First-principles data

crystal, symmetry, functional, result, lab value
monoclinic NiH4As2O8, P2/c, r²SCAN+U, density 3.67 g/cm³; energy above competing phases 32 meV/atom, -
TlInSe2, R-3m, r²SCAN+rVV10, density 7.42 g/cm³; energy above competing phases 16 meV/atom; cohesive energy 3.25 eV/atom, "TlInSe2 (tetragonal, I4/mcm): density = 7.18 g/cm³ (single crystal, 293 K)"
CsAlSb4Si2Se12, P-42c, r²SCAN+rVV10, density 4.67 g/cm³; energy above competing phases 30 meV/atom; cohesive energy 3.43 eV/atom, -
Ba3SrGe2, Pmc21, r2SCAN, density 4.73 g/cm³; energy above competing phases 2 meV/atom; cohesive energy 3.26 eV/atom, -